Simulation summary

We ran PBEsol on Ta diffusion along the coincidence interface of Ir(111) with Ti-terminated TiN(111) (matched at 16:13 surface cells, rotated by 13.9°, TiN strained by 0.8% and 0.8%) (remark: the same calculation in r2SCAN missed its lab check; an idealized interface) and found that its ΔE_sub of Ta relative to the most stable Ta state there is 0.00 eV.